DFT results

Compound & Case & Method & Remark & Result & expt. \\
\hline
Al0.67Sc0.33N in the zinc blende structure with titanium occupying 4.17% of the cation sites and carbon 4.17% of the anion sites & stress-free, one quasi-random Al30Sc16Ti2C2N46 cell & r²SCAN+rVV10 & - & effective CN of Al 4.0; mean bond length around Al 1.917 angstrom; effective CN of Sc 4.0; mean bond length around Sc 2.076 angstrom; effective CN of Ti 4.0; mean bond length around Ti 1.951 angstrom & - \\
RuCl4* on Ru(0001) & - & rev-vdW-DF2 & this method missed its lab check & ΔE_ads (negative for stable adsorption) -6.16 eV; energy of formation from Ru(s), HCl(g) and H2(g) -4.24 eV & - \\
the gas-phase reaction Sn(SiH3)Cl3 → SnCl3 + SiH3 & - & PBE0-D3(BJ) & - & bond dissociation enthalpy (BDE) at 298 K 259.9 kJ/mol; molar reaction entropy Δ_rS_m at 298 K and 1 bar 162 J/(mol K) & - \\
a-InGaZnO4 at a low density of 5.24 g/cm³ & O atom (bonded to 4 In at 2.14 to 2.31 Å), defect-free, quenched sample 6 & r²SCAN & such values missed their lab check; a learned potential made the glass & NQCC C_Q for ¹⁷O 3.09 MHz; asymmetry parameter of the nuclear quadrupole interaction 0.38 & - \\
scission of surface-bound Ti(HI)(NH)I2 into surface-bound Ti(NH)I2 and HI on the N/Ti termination of TiN(100) & - & harmonic transition-state theory on rev-vdW-DF2 & this method missed its lab check on barriers & base-10 logarithm of the forward reaction rate constant in s⁻¹ at 200 °C 11.9; base-10 logarithm of the forward reaction rate constant in s⁻¹ at 300 °C 12.0; base-10 logarithm of the forward reaction rate constant in s⁻¹ at 400 °C 12.0; log10 of the backward rate constant in site⁻¹ s⁻¹ at 300 °C and unit coverages 12.2 & - \\
the gas-phase dissociative electron attachment e⁻ + Sc(SiH3)Cl2 → ScCl2 + SiH3⁻ & - & r²SCAN-D4//ωB97X-D3(BJ) & not checked against measurements & E_th (thermochemical, 0 K) 1.05 eV & - \\
the reaction HN(CH3)2* → CH3NHCH2* + H* on Rh(111) & - & rev-vdW-DF2 & this method missed its lab check & activation barrier relative to the adsorbed reactant 0.70 eV; transition-state energy referenced to the vapor-phase reactant -0.70 eV & - \\
Ir(111) slab with a p(2×2) array of O adatoms in threefold fcc positions (¼ monolayer) & surface Ir atom (bonded to 9 Ir, and to Cl of the adsorbate; 1.2 Å below the adsorbate-free surface's top heavy atom; one of 3 alike) beside reacted Si2Cl6 (split into Cl2Si (on Ir and O), Cl3OSi (with O from the slab, on Ir) and Cl (on Ir)), coverage 0.98 per nm² & r²SCAN ΔSCF on r²SCAN+rVV10 geometries & its lab check passed, but had no case like this; other products may be lower & Ir 4f7/2 binding energy (referenced to the Fermi level, calibrated to one measured line) 60.49 eV; Ir 4f7/2 core-level shift with respect to the substrate line -0.32 eV; initial-state component of the Ir 4f7/2 binding energy shift with respect to the substrate line -0.35 eV; final-state component of the Ir 4f7/2 CLS (referenced to the substrate line) 0.03 eV & - \\
the gas-phase dissociative ionization e⁻ + FeCl(CO)2 → FeCl(CO) + CO⁺ + 2 e⁻ & - & r²SCAN-D4//ωB97X-D3(BJ) & not checked against measurements; a ground state's spin is unsure & E_th (thermochemical, 0 K) 14.89 eV & - \\
m-HfO2 & iridium interstitial, net spin 0 μB at charge +1 and 1 μB at charge 0 & r²SCAN & one charge is never the lowest (negative U); such values missed their lab check & Franck–Condon relaxation energy in charge state +1 after a vertical transition from charge state 0 1.92 eV; electron–phonon coupling strength (Huang–Rhys factor) in charge state +1, from the geometry of charge state 0 84; effective vibrational energy ħΩ of the charge +1 state along the +1/0 configuration coordinate 20 meV; effective vibrational energy ħΩ of the charge 0 state along the +1/0 configuration coordinate 18 meV & - \\
the aqueous equilibrium [FeCl3(H2O)3]⁻ ⇌ [FeCl3(OH)]²⁻ + 2 H2O + H⁺ & - & r²SCAN-D4/SMD//B3LYP-D4 with 12 explicit outer waters & the same calculation in ωB97M-V/SMD missed its lab check; the method's mean absolute error on like measurements is 2.6 log units & −log K_a at 25 °C 9.0 & - \\
gas-phase reaction SiF3N(CH3)2 → SiF3NCH3 + CH3 & - & r²SCAN-D4//PBE0-D3(BJ) & - & heat of reaction, ΔH, at 298 K 335.2 kJ/mol & - \\
indium phosphide (InP) & carbon incorporated on the phosphorus sublattice & r²SCAN+rVV10 with HSE06 band edges + a hydrogenic model with r²SCAN's band mass & this method missed its lab check & charge-state transition level (0/1-) referenced to the VBM 0.04 eV; charge-state transition level (0/1-) under the CBM 1.37 eV & InP (F-43m): defect level above the valence band 0.04 eV (for C, acceptor), defect level above the valence band 41.3 meV (for C, acceptor, P site) \\
fluorinated α-Al2O3(0001), θ(F) = 15.3 nm⁻² & reaction Al* + 3 F* + 3 Ga(NMe2)3(g) → Al vacancy + Al(NMe2)3(g) + 3 GaF(NMe2)2(g) at a top Al atom (originally bonded to 3 O and 3 F), 1.37 nm² cell & ωB97M-V//r²SCAN+rVV10 & r2SCAN+rVV10 missed its lab check on which materials etch; the last uptake includes an O atom's return to its site & total reaction energy per atom removed 5.66 eV & - \\
β-Si3N4(0001) with 6.0 OH and 6.0 NH per nm² & reaction O-H* + HfI4 → O-HfI3* + HI, 1.50 nm² cell, gas at 10 Pa & transition-state theory on optB88-vdW//r²SCAN+rVV10 & r2SCAN+rVV10 missed its lab check on sticking probabilities; a lower path may exist; the slab has a lower form & log k_b (base 10, backward reaction, s⁻¹) at 250 °C 3.1; lg of the reactive collision probability at the surface at 250 °C -4.4 & - \\
dried amorphous SiO2, with strained, exposed Si and 1.4 free OH per nm² & band of the rock of CH3 bonded to Si (mixed with the antisymmetric Si-C stretch of CH3 bonded to Si; the 3rd highest in wavenumber of 3 such; 3 modes per cell) at the reacting site after the step O-H* + SiMe3(NMe2) → O-SiMe3* + HNMe2, 1.5 nm² cell & rev-vdW-DF2 & not checked against measurements; one small patch, and a learned potential made the glass; the product may have lower forms & I_IR per cell (E ⊥ surface) 1.6 km/mol & - \\